Computed values

compound & case & theory & remark & metastable trap level E_t − E_v (0/−1) [eV] & metastable trap depth E_c − E_t (0/−1) [eV] \\
\hline
baddeleyite-type hafnium dioxide & Ba on the Hf site adjacent to Ca on the Hf site & hybrid DFT (HSE06) & the host may rearrange around Ba_Hf–Ca_Hf(0) & 1.91 & 3.78 \\